| formula | system | theory | remark | result |
|---|---|---|---|---|
| Al0.25Ga0.75N coherently grown on (0001)-oriented GaN | model's 20 Al atoms bonded to four N in the Al0.25Ga0.75N in a stack | PBEsol on HSE06 geometries | atoms' shifts narrowly missed their lab check; one small model of the interface; the alloy is an ordered stand-in; the frozen core made Al's shifts 12% off in test molecules | mean initial-state Al 2p binding-energy shift (relative to the mean line inside the Al0.25Ga0.75N) 0.01 eV; lowest initial-state Al 2p binding-energy shift (relative to the mean line inside the Al0.25Ga0.75N) -0.02 eV; highest initial-state Al 2p binding-energy shift (relative to the mean line inside the Al0.25Ga0.75N) 0.06 eV |
| Al2O3 on In-terminated InP(001) | model's 26 Al atoms bonded to five O in the amorphous Al2O3 in a stack | PBEsol on HSE06 geometries | atoms' shifts narrowly missed their lab check; one small model of the interface; the frozen core made Al's shifts 12% off in test molecules | mean initial-state Al 2p binding-energy shift (relative to the mean line inside the amorphous Al2O3) 0.01 eV; lowest initial-state Al 2p binding-energy shift (relative to the mean line inside the amorphous Al2O3) -0.55 eV; highest initial-state Al 2p binding-energy shift (relative to the mean line inside the amorphous Al2O3) 0.57 eV |